{"formula": "Be2Sn2P3Bi", "sg": "C2", "xc": "rVV10", "formation energy from the elements [eV per atom]": -0.1}
{"formula": "orthorhombic HfPd6Al", "sg": "Amm2, No. 38", "xc": "r²SCAN", "formation energy from the elements [eV per atom]": -0.8}
{"formula": "orthorhombic Pb5Sn2Se7", "sg": "Immm, No. 71", "xc": "r²SCAN", "formation energy from the elements [eV per atom]": -0.6}
{"formula": "orthorhombic ordered Mg0.25Hg0.25Zn0.5Te", "sg": "Ama2, No. 40", "xc": "HSE", "formation energy from the elements [eV per atom]": -0.6}